Simulation summary

With r2SCAN, we obtain for NaAcO2 in R-3m a static dielectric constant of 22.0.
Calculations on the cobalt scandium nitride CoScN in P4/mmm, tetragonal with PBEsol yield a magnetic moment of 0.36 μB per atom.
Calculations on the barium rhodium nitride BaRhN in P4/mmm, tetragonal (wavelength: 633, thickness: 10) with r2SCAN+D3, for the best-conducting or the mean polarisation yield a lowest plasmon energy ħω_p (highest-conductivity or averaged polarization) of 10.77 eV and a photon energy for an interband contribution of 1 to the imaginary permittivity (light polarized along the best-conducting direction or polarization-averaged) of 1.17 eV.
With HSE06, we obtain for the lithium mercury iodide Li2HgI4 in Pmm2, orthorhombic a calculated energy band gap of 1.13 eV.
With r2SCAN+D4, we obtain for GaTeI in Pnnm, orthorhombic a magnetic moment of 0.00 μB per atom.
Calculations on the potassium rhenium phosphide KReP2 in P6_3/mmc, hexagonal with r2SCAN+rVV10 with independent particles and G0W0's gap, at long wavelengths yield an IPA birefringence Δn(0) in the static limit of 0.930 and a n(0) (IPA) of 3.57.
With PBEsol, we obtain for half-Heusler BiPdZr an atomic volume of 22.4 Å³ per atom.
Calculations on AgAsOF4 in I-4, tetragonal with HSE06 yield a calculated energy band gap of 3.72 eV.
Calculations on Ba2HfTe2Se2 in Pnma with r2SCAN, of the electrons alone, at long wavelengths yield a linear birefringence of 0.138 and a refr. index of 2.430.
Calculations on Ba2ZrN2Cl2 in I4/mmm with r2SCAN+rVV10 (remark: without LO-TO splitting) yield a highest-frequency Γ mode without LO–TO splitting of 426 cm⁻¹.
With HSE06, we obtain for vanadium dioxide fluoride in P1, triclinic a calculated energy band gap of 3.18 eV.
With r2SCAN+rVV10, we obtain for GaCsSbBr7 in P2_1/m, monoclinic a crystal density of 4.20 g/cm3, an energy above the convex hull of competing phases of 8 meV/atom and a cohesion energy of 2.80 eV atom⁻¹.
Calculations on Zr7B10N2 in R-3m with r2SCAN yield a magnetic moment of 0.00 μB per atom.
With HSE06, on the structure from r2SCAN, we obtain for the potassium mercury tin fluoride K2Hg3Sn2F12 in C2/m, monoclinic an optical dielectric constant ε_∞ calculated with HSE06 of 2.85.
With HSE06, we obtain for double perovskite MgSr2TeO6 in I4/m, tetragonal a calculated E_g^dir of 4.73 eV, a crystal density of 5.66 g/cm3 and an energy above the convex hull of competing phases of -51 meV/atom.
With r2SCAN, we obtain for ordered Zr0.5Ti0.5O2 in I4_1/amd, tetragonal a calculated E_P at the smallest direct gap of 0.00 eV.